At the MACE-MPA-0 (machine-learned potential) level, Hg₅PbSe₆ [C2/m] shows a wavenumber of the lowest-lying optical phonon at the Brillouin zone centre (negative if imaginary) of -33.84 cm-1.
At the r²SCAN level, Mo₂NbTiO₆ [R3] (under an applied pressure of 2.5 GPa) shows a lattice parameter along the a axis of 4.960 Å, a lattice parameter c of 15.44 Å, a volumetric mass density of 6.491 g/cc, an average nearest-neighbor distance ⟨dNN⟩ of 2.021 Å, a minimum distance from Ti to its nearest neighbors of 1.950 Å and a longest center-to-vertex distance in the Ti coordination polyhedron of 2.079 Å.